DFT results

wurtzite CdS (P63mc), Re substituting for Cd, 1 in 18 by AM05 -> calculated largest eigenvalue gap in the neighborhood of the Fermi level 1.357 eV, calculated HOMO-LUMO energy gap ΔEHL 0.000 eV [expt.: undoped CdS (greenockite, P63mc): band gap 2.4 eV]
iron hemiboride (I4/mcm, no. 140), iridium incorporated on the iron sublattice, on 1 of 16 sublattice sites by v2-sregTM -> density of states within about 0.4 eV of the Fermi energy 0.655 states/eV per atom, spin polarisation in the vicinity of the Fermi level -18.42 %, net magnetic moment of the simulation cell (spin only) 29.76 μB, largest on-site spin moment 2.098 μB
RuCo5Al6 (Cmmm), Ni substituting for Co (site 3 of 3), 10% Ni by DFT (r2SCAN) -> a 4.031 Å, length of lattice vector b 12.10 Å, c lattice constant 5.737 Å, average nearest-neighbor distance at the 14-coordinate dopant site 2.646 Å, atomic volume change ΔΩ/Ω0 0.248 %
zirconium vanadium selenide (ZrVSe4) (P2/m, no. 10), two-dimensional crystal, layer count 1 by rVV10+SOC -> density of states within about 0.2 eV of the Fermi energy 0.510 states/eV per atom, largest on-site spin moment 1.239 μB, largest absolute orbital contribution to an atom's magnetic moment 0.032 μB
Ta2V3Mo intermetallic (R-3m, no. 166), neutral nitrogen interstitial, supercell size: 24 atoms, reference: pure elements by DFT (r2SCAN) -> defect formation enthalpy ΔHf -0.83 eV
Cu3Sn intermetallic (P63/mmc, no. 194), (0001)-oriented surface, t_film = 6.4 Å by DFT (LDA) (remark: doubtful: it includes the strain energy of another functional's geometry) -> surface energy γ 1.32 J m⁻²
Sc4IrNi2 intermetallic (R-3m, no. 166), neutral scandium-site vacancy (7-fold site), calculated in a cell of 28 atoms by DFT-PBEsol -> density of states within about 0.4 eV of the Fermi energy 0.631 states/eV per atom
Cs2KMoBr3Cl3 (Fmm2) by MACE-MPA-0+D3(BJ) (machine-learned potential) -> ω_max(Γ) of the simulation cell 315.7 cm-1
strontium magnesium platinum silicide (SrMgPt2Si2) (P-3m1, no. 164), (10-10)-oriented surface, t_film = 11.0 Å by DFT (r2SCAN) -> calculated band-gap energy 0.00 eV
ScZrRh6 intermetallic (P4/mmm, no. 123), neutral rhodium-site vacancy (site 2 of 2), calculated in a cell of 32 atoms by DFT (r2SCAN) -> mean radial displacement of the defect's first coordination shell (positive outward) -0.020 Å, maximum atomic displacement in the host lattice 0.095 Å
tantalum niobium chromium nitride (Ta2NbCr5N4) (P4mm, no. 99) by optPBE-vdW (remark: doubtful) -> density of states within about 0.4 eV of the Fermi energy 0.396 states/eV per atom, spin polarisation in the vicinity of the Fermi level 2.06 %, largest on-site spin moment 2.103 μB
Mg2C3 (C2/m), (100) surface, 4.7 Å film by DFT (LDA) -> IP 4.60 eV
Cs4Li4Se3S (Cm) by DFT-PBEsol (remark: doubtful: it relaxed to a cell whose proportions differ from the given one's by over 8%) -> ΔHf -1.02 eV/atom
TiCu3 (Pmmn), (100) surface, 8.5 Å film by DFT-PBEsol -> density of states within about 0.2 eV of the Fermi energy 0.799 states/eV per atom
niobium(IV) selenide (P63/mmc, no. 194), tungsten incorporated on the niobium sublattice (site 1 of 2), doped with 25% tungsten by HSE12s+SOC -> density of states within about 0.4 eV of the Fermi energy 0.481 states/eV per atom
CaRhN (P42/mmc), neutral C interstitial, 24-atom cell, from the pure elements by MACE-MPA-0 (machine-learned potential) -> defect formation enthalpy ΔHf 1.02 eV
Mo3Rh5 intermetallic (Amm2, no. 38), neutral molybdenum-site vacancy (site 3 of 3), molybdenum-rich, 32 atoms/cell by DFT-PBEsol -> defect formation enthalpy ΔHf 2.75 eV
yttrium orthoniobate (P2/c, no. 13) by MACE-MPA-0 (machine-learned potential) -> compression modulus 143 GPa
Ag4Zn3 (I4/mmm), (100) surface, 6.1 Å film by DFT-PBEsol -> mean distance to the closest neighbouring atom 2.649 Å, distance between the top and bottom atomic planes of the slab 6.335 Å, smallest interatomic separation 2.605 Å
lithium barium phosphide (LiBaP) (P63/mmc, no. 194), neutral lithium-site vacancy, supercell size: 24 atoms, reference: pure elements by SevenNet-0 (machine-learned potential) -> defect formation enthalpy ΔHf 0.94 eV
Zr3Pt3ZnAl2 intermetallic, (010)-oriented film, ~12 Å thick ({10-10} of the parent hexagonal lattice), outermost Pt replaced by Pd by HISS+SOC -> calculated band-gap energy 0.00 eV
scandium oxide chloride, two-dimensional crystal by hybrid DFT (HSE06) -> electron affinity (EA) 3.32 eV
Fe5As (Cmmm), (010) surface, 11.8 Å film by DFT-PBEsol -> mean distance to the closest neighbouring atom 2.426 Å, distance between the top and bottom atomic planes of the slab 10.04 Å, smallest interatomic separation 2.411 Å
uranium bismuth telluride (UBiTe) (P4/nmm, no. 129) by DFT (LDA) -> density of states within about 0.4 eV of the Fermi energy 2.440 states/eV per atom, spin polarisation in the vicinity of the Fermi level 86.14 %, largest on-site spin moment 2.365 μB